r²SCAN+rVV10 shifted to the HSE06 gap predicts that C14H12BrF3O2 (P21) has an onset of direct absorption at 1 per μm of 5.04 eV, a calculated onset above band gap of 0.02 eV, an onset of direct absorption at 10 per μm of 5.08 eV, a direct absorption at 589 nm of 0.00 per μm and an efficiency of an ideal solar cell 0.5 μm thick by direct absorption of 0.0 %.
r²SCAN shifted to the HSE06 gap gives K4Hf5O12 (P-3m1) an onset of direct absorption at 1 per μm of 5.59 eV, a calculated onset above band gap of 0.86 eV, an onset of direct absorption at 10 per μm of 6.10 eV, a direct absorption at 589 nm of 0.00 per μm and an efficiency of an ideal solar cell 0.5 μm thick by direct absorption of 0.0 %.
r²SCAN+rVV10 shifted to the HSE06 gap gives triclinic C14H14O2Se2 (P-1, triclinic) an onset of direct absorption at 1 per μm of 3.66 eV, a calculated onset above band gap of 0.28 eV, an onset of direct absorption at 10 per μm of 3.97 eV, a direct absorption at 589 nm of 0.00 per μm and an efficiency of an ideal solar cell 0.5 μm thick by direct absorption of 0.9 %.
r²SCAN+rVV10 shifted to the HSE06 gap predicts that monoclinic F4 H7 N2 Sc1 (C2, monoclinic) has an onset of direct absorption at 1 per μm of 7.77 eV, a calculated onset above band gap of 0.09 eV, an onset of direct absorption at 10 per μm of 8.28 eV, a direct absorption at 589 nm of 0.00 per μm and an efficiency of an ideal solar cell 0.5 μm thick by direct absorption of 0.0 %.
r²SCAN+U shifted to the HSE06 gap gives rhombohedral sodium lithium molybdenum chloride (Na2LiMoCl6) (R3, rhombohedral) an onset of direct absorption at 1 per μm of 4.05 eV, a calculated onset above band gap of 0.40 eV, an onset of direct absorption at 10 per μm of 5.12 eV, a direct absorption at 589 nm of 0.00 per μm and an efficiency of an ideal solar cell 0.5 μm thick by direct absorption of 0.0 %.
r²SCAN shifted to the HSE06 gap predicts that NaAl(CN2)2 (Pbcn) has an onset of direct absorption at 1 per μm of 5.45 eV, a calculated onset above band gap of 0.51 eV, an onset of direct absorption at 10 per μm of 6.06 eV, a direct absorption at 589 nm of 0.00 per μm and an efficiency of an ideal solar cell 0.5 μm thick by direct absorption of 0.0 %.
r²SCAN+rVV10 shifted to the HSE06 gap predicts that monoclinic C6H3N5 (P2_1/c, monoclinic) has an onset of direct absorption at 1 per μm of 3.89 eV, a calculated onset above band gap of 0.06 eV, an onset of direct absorption at 10 per μm of 3.92 eV, a direct absorption at 589 nm of 0.00 per μm and an efficiency of an ideal solar cell 0.5 μm thick by direct absorption of 0.1 %.
r²SCAN shifted to the HSE06 gap + spin-orbit coupling predicts that Bi4Ta2O11 (P-1) has an onset of direct absorption at 1 per μm of 3.80 eV, a calculated onset above band gap of 0.11 eV, an onset of direct absorption at 10 per μm of 4.01 eV, a direct absorption at 589 nm of 0.00 per μm and an efficiency of an ideal solar cell 0.5 μm thick by direct absorption of 0.3 %.
r²SCAN shifted to the HSE06 gap predicts that rhombohedral rubidium lead beryllium fluoride (Rb2PbBe2F8) (R-3m, rhombohedral) has an onset of direct absorption at 1 per μm of 7.24 eV, a calculated onset above band gap of 0.07 eV, an onset of direct absorption at 10 per μm of 7.27 eV, a direct absorption at 589 nm of 0.00 per μm and an efficiency of an ideal solar cell 0.5 μm thick by direct absorption of 0.0 %.
r²SCAN+rVV10 shifted to the HSE06 gap gives triclinic C6H9N3O5 (P-1, triclinic) an onset of direct absorption at 1 per μm of 4.10 eV, a calculated onset above band gap of 0.13 eV, an onset of direct absorption at 10 per μm of 4.17 eV, a direct absorption at 589 nm of 0.00 per μm and an efficiency of an ideal solar cell 0.5 μm thick by direct absorption of 0.0 %.
r²SCAN+rVV10 shifted to the HSE06 gap gives monoclinic C3H5AgOS2 (P2_1/c, monoclinic) an onset of direct absorption at 1 per μm of 2.90 eV, a calculated onset above band gap of 0.11 eV, an onset of direct absorption at 10 per μm of 3.14 eV, a direct absorption at 589 nm of 0.00 per μm and an efficiency of an ideal solar cell 0.5 μm thick by direct absorption of 6.1 %.
r²SCAN shifted to the HSE06 gap gives orthorhombic sodium neptunium oxide (Na3NpO4) (Fmmm, orthorhombic) an onset of direct absorption at 1 per μm of 3.22 eV, a calculated onset above band gap of 0.00 eV, an onset of direct absorption at 10 per μm of 3.22 eV, a direct absorption at 589 nm of 0.00 per μm and an efficiency of an ideal solar cell 0.5 μm thick by direct absorption of 2.5 %.
r²SCAN+rVV10 shifted to the HSE06 gap predicts that triclinic C6H12N10O3 (P-1, triclinic) has an onset of direct absorption at 1 per μm of 5.53 eV, a calculated onset above band gap of 0.13 eV, an onset of direct absorption at 10 per μm of 6.18 eV, a direct absorption at 589 nm of 0.00 per μm and an efficiency of an ideal solar cell 0.5 μm thick by direct absorption of 0.0 %.
r²SCAN shifted to the HSE06 gap gives orthorhombic As3 La1 O9 (Cmcm, orthorhombic) an onset of direct absorption at 1 per μm of 3.77 eV, a calculated onset above band gap of 0.82 eV, an onset of direct absorption at 10 per μm of 4.78 eV, a direct absorption at 589 nm of 0.00 per μm and an efficiency of an ideal solar cell 0.5 μm thick by direct absorption of 0.7 %.
r²SCAN+rVV10 shifted to the HSE06 gap predicts that Mg(ClO3)2·6H2O (P21/c) has an onset of direct absorption at 1 per μm of 7.52 eV, a calculated onset above band gap of 0.04 eV, an onset of direct absorption at 10 per μm of 7.60 eV, a direct absorption at 589 nm of 0.00 per μm and an efficiency of an ideal solar cell 0.5 μm thick by direct absorption of 0.0 %.
r²SCAN+rVV10 shifted to the HSE06 gap gives rhombohedral Br2 H2 Th1 (R-3m, rhombohedral) an onset of direct absorption at 1 per μm of 4.22 eV, a calculated onset above band gap of 0.51 eV, an onset of direct absorption at 10 per μm of 4.33 eV, a direct absorption at 589 nm of 0.00 per μm and an efficiency of an ideal solar cell 0.5 μm thick by direct absorption of 0.0 %.
r²SCAN+U+rVV10 shifted to the HSE06 gap gives triclinic CoC8O4F4·4H2O (P-1, triclinic) an onset of direct absorption at 1 per μm of 4.05 eV, a calculated onset above band gap of 0.02 eV, an onset of direct absorption at 10 per μm of 4.40 eV, a direct absorption at 589 nm of 0.00 per μm and an efficiency of an ideal solar cell 0.5 μm thick by direct absorption of 0.0 %.
r²SCAN+rVV10 shifted to the HSE06 gap gives C12H44N4O16P4 (P-1) an onset of direct absorption at 1 per μm of 8.08 eV, a calculated onset above band gap of 0.33 eV, an onset of direct absorption at 10 per μm of 8.89 eV, a direct absorption at 589 nm of 0.00 per μm and an efficiency of an ideal solar cell 0.5 μm thick by direct absorption of 0.0 %.
r²SCAN shifted to the HSE06 gap predicts that monoclinic Ge4 O9 Sn1 (C2, monoclinic) has an onset of direct absorption at 1 per μm of 4.79 eV, a calculated onset above band gap of 0.12 eV, an onset of direct absorption at 10 per μm of 4.85 eV, a direct absorption at 589 nm of 0.00 per μm and an efficiency of an ideal solar cell 0.5 μm thick by direct absorption of 0.0 %.
r²SCAN shifted to the HSE06 gap predicts that trigonal Ag1 O8 Rb3 Se2 (P-3m1, trigonal) has an onset of direct absorption at 1 per μm of 4.82 eV, a calculated onset above band gap of 0.57 eV, an onset of direct absorption at 10 per μm of 5.92 eV, a direct absorption at 589 nm of 0.00 per μm and an efficiency of an ideal solar cell 0.5 μm thick by direct absorption of 0.0 %.
r²SCAN+U+rVV10 shifted to the HSE06 gap gives monoclinic manganese fluoride (Mn3F8) (Cc, monoclinic) an onset of direct absorption at 1 per μm of 3.05 eV, a calculated onset above band gap of 0.07 eV, an onset of direct absorption at 10 per μm of 3.35 eV, a direct absorption at 589 nm of 0.00 per μm and an efficiency of an ideal solar cell 0.5 μm thick by direct absorption of 3.3 %.
r²SCAN+rVV10 shifted to the HSE06 gap predicts that trigonal F2 O6 P2 U1 (P-3m1, trigonal) has an onset of direct absorption at 1 per μm of 3.54 eV, a calculated onset above band gap of 0.11 eV, an onset of direct absorption at 10 per μm of 6.46 eV, a direct absorption at 589 nm of 0.00 per μm and an efficiency of an ideal solar cell 0.5 μm thick by direct absorption of 0.4 %.
r²SCAN shifted to the HSE06 gap predicts that monoclinic CuF2 has an onset of direct absorption at 1 per μm of 4.88 eV, a calculated onset above band gap of 0.18 eV, an onset of direct absorption at 10 per μm of 4.90 eV, a direct absorption at 589 nm of 0.00 per μm and an efficiency of an ideal solar cell 0.5 μm thick by direct absorption of 0.0 %.
r²SCAN+rVV10 shifted to the HSE06 gap gives trigonal Ca1 Cl9 Cs3 Ge2 (P-3m1, trigonal) an onset of direct absorption at 1 per μm of 3.39 eV, a calculated onset above band gap of 0.07 eV, an onset of direct absorption at 10 per μm of 3.67 eV, a direct absorption at 589 nm of 0.00 per μm and an efficiency of an ideal solar cell 0.5 μm thick by direct absorption of 1.8 %.
r²SCAN shifted to the HSE06 gap predicts that orthorhombic O4 P1 Sc1 (Cmcm, orthorhombic) has an onset of direct absorption at 1 per μm of 5.90 eV, a calculated onset above band gap of 0.46 eV, an onset of direct absorption at 10 per μm of 6.86 eV, a direct absorption at 589 nm of 0.00 per μm and an efficiency of an ideal solar cell 0.5 μm thick by direct absorption of 0.0 %.
r²SCAN shifted to the HSE06 gap gives triclinic H4 Na2 O7 Te2 (P-1, triclinic) an onset of direct absorption at 1 per μm of 5.11 eV, a calculated onset above band gap of 0.09 eV, an onset of direct absorption at 10 per μm of 5.26 eV, a direct absorption at 589 nm of 0.00 per μm and an efficiency of an ideal solar cell 0.5 μm thick by direct absorption of 0.0 %.
r²SCAN+U+rVV10 shifted to the HSE06 gap predicts that monoclinic C2H7MnO8P (P2_1/c, monoclinic) has an onset of direct absorption at 1 per μm of 5.49 eV, a calculated onset above band gap of 0.04 eV, an onset of direct absorption at 10 per μm of 6.78 eV, a direct absorption at 589 nm of 0.00 per μm and an efficiency of an ideal solar cell 0.5 μm thick by direct absorption of 0.0 %.
r²SCAN+rVV10 shifted to the HSE06 gap predicts that trigonal Cl9 Cs2 Sb2 Tl1 (P-3m1, trigonal) has an onset of direct absorption at 1 per μm of 3.00 eV, a calculated onset above band gap of 0.09 eV, an onset of direct absorption at 10 per μm of 3.21 eV, a direct absorption at 589 nm of 0.00 per μm and an efficiency of an ideal solar cell 0.5 μm thick by direct absorption of 4.4 %.
r²SCAN+rVV10 shifted to the HSE06 gap predicts that rhombohedral magnesium neptunium chloride (MgNpCl6) (R-3, rhombohedral) has an onset of direct absorption at 1 per μm of 3.43 eV, a calculated onset above band gap of 0.07 eV, an onset of direct absorption at 10 per μm of 4.45 eV, a direct absorption at 589 nm of 0.00 per μm and an efficiency of an ideal solar cell 0.5 μm thick by direct absorption of 1.2 %.
r²SCAN+rVV10 shifted to the HSE06 gap gives monoclinic ordered Ga0.5Al0.5F2 (C2/m, monoclinic) an onset of direct absorption at 1 per μm of 4.95 eV, a calculated onset above band gap of 0.47 eV, an onset of direct absorption at 10 per μm of 5.07 eV, a direct absorption at 589 nm of 0.00 per μm and an efficiency of an ideal solar cell 0.5 μm thick by direct absorption of 0.0 %.
r²SCAN+rVV10 shifted to the HSE06 gap gives C10H11BrClNO3 (P21) an onset of direct absorption at 1 per μm of 4.81 eV, a calculated onset above band gap of 0.05 eV, an onset of direct absorption at 10 per μm of 4.81 eV, a direct absorption at 589 nm of 0.00 per μm and an efficiency of an ideal solar cell 0.5 μm thick by direct absorption of 0.0 %.
r²SCAN shifted to the HSE06 gap + spin-orbit coupling predicts that tetragonal F5 Fr2 O1 Tl1 Zr1 (I4mm, tetragonal) has an onset of direct absorption at 1 per μm of 5.27 eV, a calculated onset above band gap of 0.25 eV, an onset of direct absorption at 10 per μm of 5.33 eV, a direct absorption at 589 nm of 0.00 per μm and an efficiency of an ideal solar cell 0.5 μm thick by direct absorption of 0.0 %.